{"formula": "single Zn adatom on 1L-MoSe₂", "xc": "rev-vdW-DF2", "remark": "the same calculation in r2SCAN+rVV10 missed its lab check on barriers", "hopping diffusion barrier in the easiest direction [eV]": 0.014}
{"formula": "amorphous In-Zn oxide (In:Zn = 2:1)", "case": "O atom (bonded to 4 In at 2.17 to 2.26 Å), defect-free, quenched sample 4", "xc": "LAK on r2SCAN geometries", "remark": "such values missed their lab check; a learned potential made the glass; the sign means little, as η is near 1", "quadrupole coupling C_Q of ¹⁷O [MHz]": 1.54}
{"formula": "HfO₂", "sg": "#29", "case": "N-for-O substitution paired with an Al-for-Hf substitution, charge +3, at a 3-fold site of O, C1 symmetry, local vibrational mode: the 2nd highest of 2, an asymmetric O-N-O stretch", "xc": "DFT (r2SCAN)", "share of the mode's kinetic energy (on the defect's N)": 0.59, "share of the mode's kinetic energy (on an O 1.36 Å from the defect's N)": 0.21, "share of the mode's kinetic energy (on an O 1.34 Å from the defect's N)": 0.14}
{"formula": "intermediate of the gas-phase reaction Ru(C2H5)Cp(CO)2 + HOSiH2OSiH2OH → Ru(OSiH2OSiH2OH)Cp(CO)2 + C2H6", "case": "singlet, whose only reacting bonds are the old Ru-C and the old H-O and the new H-C; path: proton relay through the neighboring OH; second reactant: a molecular model of a pair of neighbouring silanols; surface modeled: silica", "xc": "PW6B95-D3(BJ)//ωB97X-D3(BJ)", "remark": "not checked against measurements", "enthalpy at 298 K relative to the separated reactants [kJ/mol]": 113.8}